DFT results

WF6 adsorbed on a full inhibitor layer of (dimethylamino)trimethylsilane (bound by SiMe3(NMe2) + H* → SiC3H9* + C2H7N; 2.8 per nm²) on amorphous SiO2 with 4.1×10¹⁴ OH/cm² (1.45 nm² of surface per supercell) was studied in optB88-vdW//r²SCAN+rVV10 (remark: not checked against measurements; one patch of a glass that a learned potential made; the slab has a lower form), where its non-dissociative adsorption energy (negative if bound) equals -0.43 eV.
Within r²SCAN+rVV10, a loss peak (mostly the O-H stretch of hydrogen-bonded OH bonded to two Hf) in the infrared difference spectrum (after less before, reacting groups only, field normal to the surface, 20 cm-1 line width) of the step Mo(CO)6 → Mo(CO)5* + CO on hydroxylated monoclinic HfO2(-111), with 2.3 terminal OH and 2.3 bridging OH per nm² (1.3 nm² cell) (remark: such values missed their lab check in r2SCAN+rVV10; the product may have lower forms) is found to have a harmonic frequency ω of 3112 1/cm.
Within HSE06, an O vacancy near the interface of amorphous HfO2 on amorphous Al2O3 (1.7 Å into the amorphous HfO2 from interface 2, at a site bonded to 1 Al + 2 Hf, Fermi level at the VBM of amorphous HfO2, against O2 molecules) (remark: one site in one model; not converged with the cell's size; not checked against measurements) is found to have a formation energy of the -1 charge state of 11.40 eV.
Within r²SCAN+rVV10 on rescaled rev-vdW-DF2 geometries, substitutional Ti at a lattice site 0.7 Å below the stepped Mo(321) surface (remark: the same calculation in rev-vdW-DF2 missed its lab check on pure metals) is found to have a substitution energy of Ti for Mo relative to bulk Ti and bulk Mo of -1.00 eV and a segregation energy relative to the equivalent site 4.0 Å below the surface (negative if this site is favored) of -0.13 eV.
ZnEt2 adsorbed on hydroxylated α-Al2O3(0001), with 15.3 bridging OH per nm² (adsorbed as the whole molecule, 0.73 per square nanometre) was studied in rev-vdW-DF2//r²SCAN+rVV10 (remark: not checked against measurements), where its E_slab+ads − E_slab − E_ads,free equals -0.64 eV.
Within r2SCAN, a Sn dopant on a La site (Sn(La)) in hexagonal lanthanum sesquioxide in P-3m1 (most favourable atomic arrangement for each defect charge) (remark: not checked against measurements) is found to have a relaxation volume in charge state +1 with the Fermi level at the valence band maximum of -1.8 Å3, a relaxation volume for q = +1, EF at the CBM of -1.5 Å3, a dE_f/dε_∥ ((001) biaxial strain, tension positive, charge state +1, EF = E_VBM) of 171 meV/%, a rate of change of the formation energy with uniaxial-stress tensile strain along [100], q = +1, Fermi energy at the valence band edge, lowest value over orientations of 33 meV/% and a max ∂E_form/∂ε for [100] uniaxial stress, tension positive, maximum taken over orientations, charge state q = +1, εF = VBM of 33 meV/%.
A Si dangling bond (backed by two Si and one Ge, a model of the Pb1 centre) near the interface of SiO2/Si0.75Ge0.25(001) strained to Si (1.0 Å into the Si0.75Ge0.25 from interface 1, total charge 0, reaction: Si• + HCl → Si-Cl + H) was studied in LC-ωPBE (remark: one path at one site in one model; a route with other bond changes is lower; not checked against measurements), where its transition-state energy, ETS, with the bare neutral dangling bond and HCl in the gas phase as the energy zero equals 2.07 eV.
Within ωB97M-V//ωB97X-D3(BJ), gaseous Y(NH2)3 (name: triamidoyttrium) is found to have a N 2p contribution to the orbital from which the electron is removed in vertical ionisation of 98 % and an rms radius of the orbital vacated by ionization without geometry relaxation of 2.4 Å.
An O atom (bonded to 2 In and 2 Zn at 1.92 to 2.18 Å) in amorphous mixed oxide of indium, gallium and zinc in the atomic proportions 3:1:1 (sample 4, generated by quenching, no defect introduced) was studied in r2SCAN (remark: such values missed their lab check; a learned potential made the glass), where its C_Q(¹⁷O) equals 2.58 MHz and its η (EFG) equals 0.39.
Within r²SCAN-D4//ωB97X-D3(BJ), the gas-phase dissociation WCl5(NCMe) → WCl4(NCMe) + Cl (NCMe: acetonitrile) (remark: not checked against measurements) is found to have a bond strength (BDE, 0 K) of 2.77 eV.
Within ωB97X-D3(BJ), gaseous AlH(OH)2⁻ (doublet, anion of: hydridodihydroxoaluminium) (remark: the ion is at best metastable) is found to have a lowest spin population of any hydroxido ligand from Hirshfeld analysis of 0.06 and a highest net Hirshfeld spin carried by any one hydroxo (OH) group of 0.09.
A C dopant on a Si site (C(Si)) in beta-trisilicon tetranitride (-1 charge state, S = 1/2, symmetry close to C1) was studied in HSE06 (remark: this charge is never the stable one), where its total spin population on the C atoms equals 0.64 electrons, its total spin population on the N atoms equals 0.20 electrons and its total spin population on the Si atoms equals 0.16 electrons.
The band of the skeletal bend at Mo bonded to Cl, two O and Si (mixed with the Mo-Cl stretch of Cl bonded to Mo; one mode per cell) at the reacting site after the step Si-H* + MoO2Cl2 → Si-MoO2Cl* + HCl on 4H-SiC(0001) with one Si–H bond at every outermost Si atom (computational cell 1.0 nm² in area) was studied in rev-vdW-DF2 (remark: the product may have lower forms), where its harmonic frequency ω equals 333 1/cm.
the reaction CHC* → CH* + C* on Si-terminated hexagonal MoSi2(10-11) was studied in rev-vdW-DF2 (remark: this method missed its lab check), where its ETS − EIS, with the adsorbed reactant as initial state equals 1.97 eV.
gaseous TiHCl2 (name: dichlorohydridotitanium) was studied in binary-encounter-Bethe (BEB) theory on Hartree-Fock orbitals with an ωB97M-V threshold (remark: not checked against measurements; Hartree-Fock's electronic state may differ from DFT's), where its total electron-impact ionization cross section at 70 eV equals 9.79 Å², its total electron-impact ionization cross section at 100 eV equals 9.46 Å², its total electron-impact ionization cross section at 200 eV equals 7.45 Å², its total electron-impact ionization cross section at 500 eV equals 4.35 Å² and its total electron-impact ionization cross section at 1000 eV equals 2.63 Å².
the Li vacancy on Al/Li-terminated L12 Al3Li(110) (top atoms shifted to the lowest form found in the cut's own cell) was studied in r2SCAN (remark: not checked against measurements; this form of the face wouldn't be stable in equilibrium), where its hop-rate prefactor along [001] (Vineyard, harmonic approximation) equals 20 THz and its magnitude of the imaginary frequency at the saddle point, along [001] equals 3.2 THz.
Co solute at the Σ13 (510)/[001] symmetrical tilt grain boundary of fcc Cu (X_Cu substitutional at the GB, distance to GB plane 3.1 Å, one X atom per 0.98 nm²) was studied in r2SCAN (remark: this method missed its lab check), where its energy change on moving the solute from a substitutional site in bulk Cu to the segregation site equals 0.01 eV.
Within r²SCAN+rVV10 on r²SCAN geometries, an extra Bi atom in amorphous Al2O3 (charge +3, Fermi level at mid-gap, mean over cells' lowest sites) (remark: not checked against measurements; a learned potential made the glass; the glass settled further in some cells) is found to have a formation energy in the Bi-rich limit (bulk Bi reference) of 3.27 eV and a dissolution energy with respect to a free Bi atom of 0.72 eV.
gaseous SiH3(CH2tBu) (name: (neopentyl)silane) was studied in ωB97M-V without VV10//ωB97X-D3(BJ), where its molecular dipole moment equals 0.93 D.
Within HSE06, a defect pair of a Ga dopant on an Al site and a N monovacancy (Ga(Al)–V(N)) in wurtzite aluminium nitride (most favourable atomic arrangement for each defect charge) (remark: its two charges lie on unlike sites or axes; not checked against measurements) is found to have a transition level ε(0/-) measured from the VBM of 4.49 eV, a dε(0/-1)/dP, referenced to the VBM of 9 meV/GPa and a d(EC − ET)/dp, 0/-1 level of 35 meV/GPa.
Within r2SCAN, Al substituting for Si in a stack of amorphous SiO2 sandwiched between Mo(110) electrodes, with 1.8 nm⁻² of excess O (in amorphous SiO2, 3.2 Å from the outermost electrode layer at interface 1, site with 4 O nearest neighbours, areal density 8.9×10¹³ cm⁻²) (remark: one site in one model; includes a wider rearrangement of the stack; not checked against measurements) is found to have a formation energy at the electrode's Fermi level (against fcc Al and Si) of -1.31 eV.
A C atom (bonded to 3 H and N; one of 2 alike) of intact adsorbed SiMe3(NMe2) on GaAs(110) (clean surface) (surface concentration Γ = 0.74 nm⁻²) was studied in PBEsol ΔSCF on r²SCAN+rVV10 geometries (remark: its lab check passed, but had no case like this), where its binding energy Eb of the carbon 1s level with respect to the vacuum level of the surface without adsorbates (calibrated to one measured line) equals 290.53 eV.
the aqueous conversion of [CoF4(H2O)2]²⁻ (octahedral, quartet) to [CoF4]²⁻ (tetrahedral, quartet) (stoichiometry completed with H₂O(l)) was studied in ωB97M-V/SMD//B3LYP-D4 with 12 explicit outer waters and a learned potential's vibrations (remark: not checked against measurements; unsure by about 10 kJ/mol), where its standard Gibbs free energy change at 25 °C equals 18.0 kJ mol⁻¹.
Interstitial Ni in C in Fd-3m (in the lowest form on its migration path) was studied in HSE06 (remark: the same calculation in r2SCAN missed its lab check), where its minimum principal component of the elastic dipole tensor for q = 0 (positive = expansive) equals 25.6 eV, its intermediate eigenvalue of the elastic dipole tensor in charge state 0 (positive for lattice expansion) equals 55.0 eV and its maximum eigenvalue of the elastic dipole tensor Pij for q = 0 (positive = expansive) equals 55.0 eV.